Calculated properties

At the HSE06 ΔSCF on r2SCAN+rVV10 geometries level, an F atom (in F5W; bonded to W, and to Hf of the surface; F-W 2.13 Å, F-surface Hf 2.17 Å) of the adsorbed product of the step WF6 → WF5* + F* on clean monoclinic HfO2(-111) slab (coverage 0.76 per nm²) (remark: its lab check passed, but had no case like this; the product may have lower forms) shows an E_B(F 1s) (adsorbate-free surface E_vac = 0, calibrated to one experimental line) of 690.36 eV.